Simulation summary

InAl5P6 (C222) | DFT-r2SCAN | bulk modulus B_0 87 GPa
NaCd2AlS4 (I-42m), on the lattice of AgCd2AlS4 | DFT-r2SCAN | frequency of the lowest Γ-point optical mode (negative values denote imaginary frequencies) 61.99 cm-1 | mean electronic dielectric constant ε_∞ 4.523 | long-wavelength refractive index n_∞ averaged over polarisation directions 2.127 | extraordinary minus ordinary refractive index 0.017
Ta2NbIr (Ama2) | PET-OMAD-S (machine-learned potential) (remark: without LO-TO splitting) | highest phonon wavenumber at q = 0 (without LO–TO splitting) 279 cm-1
Cr6AlGa2C3 (C2/m) | PBEsol+DMFT | calculated band-gap energy 0.00 eV